Simulation summary

Within r2SCAN+rVV10, the Ba_Mo defect in rhombohedral molybdenum disulfide (remark: the spin is unsure) is found to have an unpaired-electron count n_unp at a net charge of 0 of 2. Within r2SCAN+rVV10, the Sn_Te defect in rhombohedral bismuth telluride (on the 6c site with 3 Bi + 2 Te neighbours at a mean 3.36 Å) (remark: a lower state may be missing) is found to have an unpaired-electron count n_unp at a net charge of -2 of 0.0. The Cr_B defect in Al7BN8 [Cm] (an ordered alloy) was studied in r²SCAN, where its unpaired-electron count n_unp at a net charge of +3 equals 0.0, its unpaired-electron count n_unp at a net charge of +2 equals 1, its unpaired-electron count n_unp at a net charge of +1 equals 2, its unpaired-electron count n_unp at a net charge of 0 equals 3, its unpaired-electron count n_unp at a net charge of -1 equals 4 and its unpaired-electron count n_unp at a net charge of -2 equals 5. Within r²SCAN, Si on O's site in MgZnO2 [Pmc21] (an ordered alloy, on the 2a site with 2 Mg + 2 Zn neighbours at a mean 1.98 Å) (remark: the spin is unsure) is found to have an unpaired-electron count n_unp at a net charge of +6 of 0.0, an unpaired-electron count n_unp at a net charge of +4 of 0.0, an unpaired-electron count n_unp at a net charge of +3 of 1, an unpaired-electron count n_unp at a net charge of +2 of 0.0 and an on-site magnetic moment of Si in the +3 charge state, integrated over the PAW sphere of 0.15 μB.